According to DFT (PBEsol), orthorhombic Ti₂O₃ (dititanium trioxide) in Immm, orthorhombic has an E_f of -3.0 eV atom⁻¹. In experiments on Ti2O3 (s-A (low-temperature), R-3c), the formation enthalpy is -1520.8 kJ/mol (298 K).